Calculated properties

## BeZnSi2P4 in I-4
r2SCAN results
stiffness matrix element C11: 160 GPa
stiffness matrix element C12: 61.5 GPa
stiffness matrix element C13: 65.7 GPa
stiffness matrix element C33: 164 GPa
stiffness matrix element C44: 84.3 GPa
stiffness matrix element C66: 82.2 GPa

## CdZnSi2As4 in I-4
r²SCAN with spin–orbit coupling results
intrinsic σ/τ at 900 K: 0.0024 ×10¹⁸ per Ω m s